1. clean GaAs(110) surface, surface As atom (bonded to 3 Ga, and to Ga of the adsorbate; 0.1 Å below the adsorbate-free surface's top heavy atom) beside intact adsorbed GaMe3, adsorbed at an areal density of 0.74/nm²: r²SCAN+rVV10 (remark: at best metastable, as a reacted form is lower) smallest bond length d(As–Ga) 2.42 Å, maximum As–Ga bond length 2.49 Å, As–Ga(ads) bond length 2.68 Å